| compound | space group | system | theory | computed smallest direct gap [eV] |
|---|---|---|---|---|
| triclinic ReSeTe | P-1, triclinic | freestanding sheet, 1L | HSEsol | 1.821 |
| orthorhombic MgZnS2 | Pmc2_1, orthorhombic | - | sX-LDA | 3.421 |
| monoclinic Cu2HfS2Se | C2/m, monoclinic | - | TM | 0.972 |
| CuGaOS | P21/c | (001) surface, 8.8 Å film | HSE06 hybrid DFT | 2.480 |